DFT results

- LaSc2BiO6 (R3): GGA-PBE hole effective mass (harmonic mean over directions) 7.170 m_0
- cubic perovskite CaSnO3 (Pm-3m): GGA-PBE (remark: doubtful) hole effective mass (harmonic mean over directions) 1.043 m_0
- Sc2InN3 (P-3m1), ε_[0001] = +1%, uniaxial: r2SCAN+D3(BJ) hole effective mass (harmonic mean over directions) 0.420 m_0
- HfSi4C5 (P3m1): GFN1-xTB (tight binding) (remark: doubtful) hole effective mass (harmonic mean over directions) 2.001 m_0
- Ga3TeSeS, 2D form: GGA-PBE (remark: doubtful) hole effective mass (harmonic mean over directions) 5.333 m_0
- GaAl5N6 (P31m): mBJ hole effective mass (harmonic mean over directions) 0.788 m_0
- ordered Ga0.75Al0.25P0.75As0.25 (Cm): PBE+D3 hole effective mass (harmonic mean over directions) 0.209 m_0
- PbAl2TiO6 (P4/mmm), at 2.5 GPa: mBJ (remark: doubtful) hole effective mass (harmonic mean over directions) 0.451 m_0
- HT-clinoenstatite magnesium metasilicate, (001) plane strained biaxially by +1.5%: LAK hole effective mass (harmonic mean over directions) 3.572 m_0
- Na4SnO3 (Cc), (100) plane strained biaxially by -2.4%: r²SCAN hole effective mass (harmonic mean over directions) 2.003 m_0, strain energy 4.646 meV per atom, direction-averaged in-plane stress σip (positive for tension) -1.951 GPa
- ordered In0.125Ga0.625Al0.25N (Cm): PBE+D4 hole effective mass (harmonic mean over directions) 0.574 m_0
- InGa6AlN8 (Cm), +3% uniaxial strain along [100], other dimensions held: GGA-PBEsol hole effective mass (harmonic mean over directions) 0.477 m_0, strain energy 10.89 meV per atom, axial stress under uniaxial loading (tensile positive) 9.930 GPa
- H2SeO4 (P2_12_12_1): DFT-LDA (remark: doubtful) hole effective mass (harmonic mean over directions) 4.411 m_0
- TiSnPt2S8 (C2/m): GFN1-xTB (tight binding) (remark: doubtful: it relaxed to a cell whose proportions differ from the given one's by over 8%) hole effective mass (harmonic mean over directions) 0.674 m_0
- YIn2N3 (C2/c), -4.5% biaxial strain in the (001) plane, other dimensions held: r²SCAN (remark: doubtful) hole effective mass (harmonic mean over directions) 0.683 m_0
- cubic perovskite calcium hafnate (Pm-3m), at a pressure of 6 GPa: GGA-PBEsol (remark: doubtful) hole effective mass (harmonic mean over directions) 1.196 m_0
- tetragonal barium peroxide (I4/mmm): GGA-PBE hole effective mass (harmonic mean over directions) 2.898 m_0
- ordered In0.2Al0.8P (R3m), under uniaxial strain of -3% in the [0001] direction, other dimensions fixed: SCAN hole effective mass (harmonic mean over directions) 0.401 m_0, strain energy 10.68 meV per atom, axial stress under uniaxial loading (tensile positive) -5.292 GPa
- ordered Mg0.75Zn0.25Ge0.5Si0.5N2 (P1): mBJ hole effective mass (harmonic mean over directions) 1.838 m_0
- Pb2ZnF6 (I4/mmm): optB88-vdW hole effective mass (harmonic mean over directions) 1.211 m_0
- CsCu2Br3 (Cmcm), under uniaxial strain of +1% in the [010] direction, other dimensions fixed: r²SCAN hole effective mass (harmonic mean over directions) 2.106 m_0, strain energy 0.045 meV per atom, axial stress under uniaxial loading (tensile positive) 0.159 GPa
- MgZrCSe (P3m1): GGA-PBEsol (remark: doubtful) hole effective mass (harmonic mean over directions) 2.925 m_0
- YLuScAlO6 (R3), on the lattice of LuInScAlO6: WC hole effective mass (harmonic mean over directions) 1.880 m_0
- PbSrHf2O6 (I-42m): r²SCAN (remark: doubtful) hole effective mass (harmonic mean over directions) 1.904 m_0